Computed values

crystal; symmetry; case; theory; remark; result
substrate-free ultrathin film of anatase-type TiO2 (parent space group I41/amd, (112) orientation, 6 cation layers); -; clean slab with optimized in-plane lattice vectors, areas as cleaved; PBEsol on r2SCAN+rVV10 geometries; "not checked against measurements; these methods wrongly put other TiO2 phases below rutile"; "energy relative to the bulk rutile (P42/mnm) phase 199.6 meV per cation; energy of the crystal that it was cut from relative to the bulk rutile (P42/mnm) phase -63.4 meV per cation"
single Zn_Si defect in the first atomic layer of Ni/Si-terminated NiSi(111); -; axes chosen so that b < a < c; rev-vdW-DF2; -; "height of Zn above the clean surface's top atoms 0.06 Å; displacement of Zn from the lattice site 0.12 Å; distance from Zn to the nearest Ni 2.41 Å; distance from Zn to the nearest Si 2.58 Å; Bader charge of Zn 0.28 e; largest displacement of a host atom 0.13 Å"
gaseous TeCl(NCO)⁻; -; doublet, anion of: chloro(isocyanato)tellurium; ωB97X-D3(BJ); -; "Hirshfeld charge on the Te atom 0.03 e; Hirshfeld charge on the Cl atom -0.48 e; Hirshfeld charge on the isocyanato ligand -0.55 e; Hirshfeld spin population on the Te atom 0.86; Hirshfeld spin population on the Cl atom 0.06; Hirshfeld spin population on the isocyanato ligand 0.07"
hexagonal In9 K1 Ni2; P6/mmm, #191; r2SCAN-relaxed structure; LAK + Boltzmann transport with a constant relaxation time; "the same calculation in r2SCAN missed its lab check on Hall coefficients for a constant mean free path; a component's sign depends on the scattering that is assumed"; "ordinary weak-field Hall coefficient at 295 K (negative if electron-like) (field along a) 5.82 ×10⁻¹⁰ m³/C; ordinary weak-field Hall coefficient at 295 K (negative if electron-like) (field along c) 8.00 ×10⁻¹⁰ m³/C; ordinary weak-field Hall coefficient at 295 K (negative if electron-like) (averaged over directions) 6.55 ×10⁻¹⁰ m³/C"